First-principles data

monoclinic YScTi₂O₇ (C2, no. 5), +2% [100] uniaxial strain by DFT (PBEsol) => hole mass (harmonic mean over directions) 1.797 m_e, energy relative to the unstrained cell 2.154 meV/atom, uniaxial stress, positive in tension 2.504 GPa
orthorhombic CsNa₅S₆ (Amm2, no. 38) by DFT-LDA => hole mass (harmonic mean over directions) 1.124 m_e
orthorhombic Sc₃TaO₇ (C222₁, no. 20), biaxial ε_∥ = -1%, (001) plane by DFT (PBE) => hole mass (harmonic mean over directions) 1.967 m_e, energy relative to the unstrained cell 2.172 meV/atom, mean in-plane stress, positive in tension -2.626 GPa
orthorhombic LiAg₃O₂ (Ibam, no. 72), +3.38% shear, axes [010] and [001] by DFT (PBEsol) => hole mass (harmonic mean over directions) 0.486 m_e, energy relative to the unstrained cell 1.241 meV/atom, shear stress 0.865 GPa
AgAlO2 (P63/mmc) by DFT (PBEsol) (remark: doubtful) => hole mass (harmonic mean over directions) 2.337 m_e
ZrTi3O8 (C222), +2.4% biaxial strain in the (100) plane, other dimensions held by GFN1-xTB (tight binding) (remark: doubtful) => hole mass (harmonic mean over directions) 2.586 m_e
trigonal GeSi₂ (P3m1, no. 156), +2% [0001] uniaxial strain by DFT-LDA => hole mass (harmonic mean over directions) 0.180 m_e, energy relative to the unstrained cell 4.445 meV/atom, uniaxial stress, positive in tension 3.502 GPa
trigonal Mg₂ZnO₃ (P3̄m1, no. 164), (112̄0) biaxial strain, ε_∥ = +1%, ε_⊥ = 0 by SCAN => hole mass (harmonic mean over directions) 1.105 m_e
PtTe₂ (platinum ditelluride), 2D slab, uniaxial ε = +0.75% along the shortest lattice translation by PBE+SOC => hole mass (harmonic mean over directions) 0.377 m_e
tetragonal CaBaSn₂O₆ (P4/mmm, no. 123), in the unit cell of CaPbSn₂O₆ by r2SCAN meta-GGA (remark: doubtful) => hole mass (harmonic mean over directions) 1.104 m_e
orthorhombic Sr₂HfPbO₆ (Amm2, no. 38) by r2SCAN meta-GGA => hole mass (harmonic mean over directions) 0.795 m_e
tetragonal Cs₂PbCdCl₆ (P4/mmm, no. 123), biaxial ε_∥ = -0.5%, (001) plane by WC => hole mass (harmonic mean over directions) 0.230 m_e